crystal & symmetry & system & method & result \\
\hline
cyclododecasulfur (S) & - & (100) facet & r2SCAN+D4 & surface energy 0.11 J/m² \\
HgGeSe & P21/m & - & r2SCAN+rVV10 & shear modulus 11 GPa; Young's modulus 30 GPa \\
Nb$_{7}$C$_{2}$ & C2/m & - & r2SCAN & energy of formation -0.33 eV per atom \\
Zr4VMn6Si & P-3m1 & - & r2SCAN & net moment 0.98 μB per atom \\